{"compound": "Mo(PhMe)2 adsorbed on Mo(110) precovered with 9.1 H per nm²", "system": "supercell area of 1.75 nm²", "method": "rev-vdW-DF2", "shortest bond from adsorbate C to surface Mo [Å]": 2.26, "longest Mo-C bond length within the adsorbate [Å]": 2.43, "longest C-C bond length within the adsorbate [Å]": 1.52}